Calculated properties

Compound  Space group  System  Theory  Remark  Local magnetic moment on V in the site adjacent to the fault plane [μB]  Magnetic moment of the vanadium atom at a site remote from the fault plane [μB]
Ti  P63/mmc  V on Ti's site at the top of the slip by 1/3[-12-10] on (10-10)  r²SCAN  an electronic state is unsure; this method probably overstates the magnetism  2.01  1.78
Cu  Fm-3m  V on Cu's site at the coherent twin boundary on (111)  r²SCAN  -  2.08  2.00